First-principles data

formula  symmetry  case  method  remark  result
amorphous In-Ga-Zn-O (In:Ga:Zn = 3:1:1)  -  In atom (neighbours O at 2.07, 2.07, 2.11, 2.19 and 2.22 Å; nearest metal Zn at 3.06 Å; 2.64 Å from the defect) at interstitial H (charge +1; as a hydroxyl; nearest metals In at 2.6 Å, Ga at 2.7 Å, In at 2.7 Å, In at 2.8 Å and In at 2.8 Å)  LAK ΔSCF on r²SCAN geometries  not checked against measurements; a learned potential made the glass; without the cell's charged background, about 0.2 eV higher per unit of positive charge  E_B(In 3d) − ⟨E_B(In 3d, defect-free film)⟩ 0.11 eV
LaCl3(10-10) surface  -  reaction La(tfac)2* + Cl* + Htfac(g) → La(tfac)3* + HCl(g) (tfac = trifluoroacetylacetonate) at a top La atom (originally bonded to 8 Cl), cell area 1.96 nm²  HSE06-D3(BJ)//r²SCAN+rVV10  not checked against measurements  reaction energy ΔE for taking up the ligand 0.19 eV
a shorted capacitor of polar (Pca21) ZrO2 (001) between Mo(110) electrodes  -  8 cation planes thick, bcc Mo strained to fit the film, abrupt single-domain model, polarization counted from cubic fluorite, with 1/2 O added and 1/2 H added for each outermost cation at its top interface, polarized toward the top interface, planes counted from the interface that the polarization points away from  r²SCAN+rVV10  not checked against measurements  polar cation–anion off-centring along the film normal in cation layer 8 0.30 Å
the gas-phase oxidative addition Ru(cymene) + Si2H6 → Ru(cymene)(SiH3)2  -  cymene: p-cymene  ωB97X-V  -  Hirshfeld charge of Ru in the first reactant 0.19 e
gas-phase ligand exchange MoO2I2 + Al(N(CH3)2)3 → MoO2(N(CH3)2)I + Al(N(CH3)2)2I  -  -  PBE0-D3(BJ)//ωB97X-D3(BJ)  not checked against measurements  enthalpy change at 298 K from the separated reactants to the singlet activated complex of step 1 of 2 -47.5 kJ mol⁻¹
N,H-codoped monoclinic HfO2 (P21/c) with N on 3.12% and H on 3.12% of anion sites  -  no external stress, supercell composition Hf32O60N2H2  r²SCAN+rVV10  not checked against measurements  isotropic aggregate bulk modulus, (K_V + K_R)/2 213 GPa; arithmetic mean of the Voigt and Reuss shear moduli 103 GPa
second transition state in the aqueous oxidation of the Si-H bond of SiH-H on an edge of a ten-atom cage cut from silicon and capped with H, as on a (100) face (a cluster model of silicon) by H2O2 with F⁻  -  3 further explicit waters, etchant at 1 mol/L, its parts already together, multistep oxidation; at this point: H-O forms, Si-H breaks, O-O breaks and H transfer  ωB97M-V/SMD//B3LYP-D4  -  Wiberg bond index of the Si–H bond to the leaving group 0.66; IAO charge on the central Si atom 0.58 e; IAO charge on the leaving H -0.11 e
GaP  -  point defect P_{Ga}, spin state with total moment 1 μB for defect charge +1 and 0 μB for defect charge 0  DD-r²SCAN  such values missed their lab check  structural relaxation energy of the q = 0 state from the atomic positions of the q = +1 state 0.33 eV
hydroxylated (0001) surface of α-quartz SiO2 (geminal silanols, 9.7 OH/nm²)  -  ordered monolayer of the aminosilane C15H36N2Si (O-H* + R-SiMe2(NMe2) → O-SiMe2R* + HNMe2, R = 11-aminoundecyl), Γ = 3.25 molecules nm⁻², 2/cell  rev-vdW-DF2  -  n(gauche) for the tail bonds 1 per cell; average number of molecule–surface bonds 1 per molecule; mean d(Si_mol–O_surf) 1.69 Å
monoclinic HfO2  P21/c  Sr on Hf's site next to a vacancy of O, in its lowest form at each charge  DD-r²SCAN  the supercell may bias an open shell's anisotropy; not checked against measurements  lowest eigenvalue of the elastic dipole tensor in charge state -1, with the Fermi level at the VBM (positive for lattice expansion) 6.1 eV; middle eigenvalue of the elastic dipole tensor, charge state -1, E_F at the valence band maximum (positive for lattice expansion) 11.4 eV; P_1 in the -1 charge state for E_F = E_v (elastic dipole principal values ordered P_1 ≥ P_2 ≥ P_3, positive for dilatation of the crystal) 19.1 eV
hexagonal La2O3  P-3m1  Bi on La's site, charge +1, spin 1/2, about C3v symmetry, nucleus: O with 1 Bi at 2.14 Å and 3 La at 2.42 to 2.43 Å, 2.75 Å from the atom with the most spin  HSE06 hybrid DFT  this charge is never the stable one  p contribution to the site's PAW-sphere spin magnetisation -0.001 electrons
β-Si3N4  P63/m  B on Si's site, neutral, 1 unpaired electron, 1e20 defects/cm³, 300 K, relaxation-time approximation  r²SCAN + T-matrix and Boltzmann transport  this method missed its lab check; leaves out scattering by the defect's spin or reorientation; this method makes the pure crystal's conductivity far too high  frequency below which phonons contribute 50% of κ_L 4.1 THz; MFP below which phonons contribute 50% of the lattice thermal conductivity 360 nm
baddeleyite (ZrO2)  -  point defect Mn_{Zr}, charge +2, spin 1/2, about C1 symmetry, nucleus: O with 1 Mn at 1.84 Å and 2 Zr at 2.11 to 2.19 Å, 1.84 Å from the atom with the most spin  r²SCAN on HSE06 geometries  the ground state is unsure; may be spin-contaminated; in a test radical the isotropic part was over 25% off the all-electron value  ¹⁷O Fermi contact term -4.27 MHz; anisotropic part b of the ¹⁷O hyperfine interaction (A∥ = a_iso + 2b) 12.5 MHz
a regular Si atom (as a self-trapping site) near the interface of SiO2 on Si3N4  -  5.4 Å into the amorphous Si3N4 from interface 1, at a site bonded to 4 N  HSE06 hybrid DFT  one site in one model; the carrier is trapped on other atoms nearby; this method missed its lab check  energy of the vertical -1 → 0 charge transition level measured from the valence band edge of amorphous Si3N4 1.82 eV; Franck-Condon relaxation energy in charge state 0 after the vertical transition from -1 1.50 eV; offset ΔQ of the potential energy minima in the configuration coordinate diagram, 0/-1 3.5 amu^½ Å
manganese segregated at the Ru(0001)∥N-terminated WC-type TaN(0001) coincidence interface  -  area per solute 1.01 nm², supercell with 16:13 surface cells, rotation angle 13.9°, in-plane strains in TaN of 2.2% and 2.2%  DFT (PBEsol)  the same calculation in r2SCAN missed its lab check; an idealized interface, with no sites tried inside the TaN; the fracture surfaces are metastable  Rice-Wang strengthening energy per solute atom (positive = strengthening, negative = embrittling), solute remaining on the TaN surface -0.31 eV
CoSi2(111) with an Si-Co-Si surface trilayer, originally bare, with an adsorbed Br density of 8.2 atoms nm⁻²  -  cell area 1.10 nm²  r²SCAN+rVV10  -  average Bader charge on added Br atoms coordinated to 1 Si -0.66 e; average Br–Si distance for added Br with 1 bonded Si neighbours 2.209 Å
reaction Ni(Me-amd)2* → Ni(CH3NC(CH3)NCH2)(Me-amd)* + H* on Al/Ni-terminated NiAl(110) precovered with 21.9 Ni per nm²  -  1.64 nm² cell, Me-amd: N,N'-dimethylacetamidinate  optB88-vdW//rev-vdW-DF2  the same calculation in rev-vdW-DF2 missed its lab check on clean surfaces' barriers; the program warned about an electronic state  transition-state level on the energy profile, with the gas-phase reactant as zero -3.32 eV
MgAl2O4 with an amorphous structure  -  one N2 molecule, at the minimum-energy site of one simulation cell, centre 2.42 Å from the closest atom of the guest-free glass, closest contact N···Al = 1.97 Å  r²SCAN+rVV10  not checked against measurements; a learned potential made the glass; the gas is partly an ion, which semilocal DFT favours  E_sol (vs. free gas, < 0 if bound) 1.86 eV; zero-point correction to the dissolution energy 0.10 eV
alpha-Al2O3  R-3c  N on O's site next to Zn on Al's site, charge 0, spin 1, about C1 symmetry, nucleus: O with 3 Al at 1.83 to 1.93 Å and 1 Zn at 2.14 Å, 2.68 Å from the atom with the most spin  DD-PBE0 on HSE06 geometries  -  ¹⁷O Fermi contact term -9.17 MHz; anisotropic part b of the ¹⁷O hyperfine interaction (A∥ = a_iso + 2b) -5.82 MHz; C_Q(¹⁷O) 2.17 MHz; site spin magnetisation (Voronoi-cell integration) 0.064 electrons
amorphous In-Ga-Zn oxide (In:Ga:Zn = 1:3:2)  -  O atom (bonded to 2 Ga and 1 Zn; 2.73 Å from the defect) at interstitial H (charge +1; as a hydroxyl; nearest metals Zn at 2.5 Å, Zn at 2.5 Å, In at 2.6 Å, In at 2.7 Å and In at 2.8 Å)  HSE06 on r²SCAN geometries  such values missed their lab check; a learned potential made the glass  ¹⁷O quadrupolar coupling constant C_Q 5.56 MHz
aqueous cleavage of the Si-N bond of Si(SiH3)3-NHSiH3 (a cluster model of silicon-rich nitride) by F⁻  -  microsolvated by 3 extra waters, 1 mol/L etchant, associative route  ωB97M-V/SMD//B3LYP-D4  this method missed its lab check; the change with temperature is unreliable; the vibrations don't confirm a saddle; ωB97M-V's Si-N barriers are far below those from measured etch rates  overall free-energy barrier ΔG‡ (80 °C, largest climb from the reactants or any earlier minimum) 85.3 kJ mol⁻¹; base-10 logarithm of the per-bond Eyring rate in s⁻¹ at 80 °C and an etchant concentration of 1 mol L⁻¹ 0.3
cubic In2O3  -  point defect As_{O}, overall spin moment 0 μB when the defect charge is +5, 1 μB when it is +4, metastable arrangement when it is +5  DD-r²SCAN  it has rearranged away from the named sites; one charge is never the lowest (negative U); an unsure charge correction; from an extrapolated curve; such values missed their lab check  structural relaxation energy of the q = +4 state from the atomic positions of the q = +5 state 2.53 eV
gaseous Ni(tmeda)(C2H5)Cl  -  tmeda: tetramethylethylenediamine  PBE0-D3(BJ)//ωB97X-D3(BJ)  a ground state's spin is unsure  S–T gap (E_singlet − E_triplet) 8.0 kJ mol⁻¹
the aqueous cleavage of the Si-N bond of SiF3-N(SiH3)2 (a cluster model of silicon nitride) by F⁻  -  no further explicit waters, etchant at 1 mol/L, associative path  PBE0-D3(BJ)/SMD//B3LYP-D4  this method missed its lab check; the change with temperature is unreliable; rough, as its top isn't a saddle; with so few waters the barrier may be far off; ωB97M-V's Si-N barriers are far below those from measured etch rates  base-10 logarithm of the per-bond Eyring rate in s⁻¹ at 80 °C and an etchant concentration of 1 mol L⁻¹ -10.8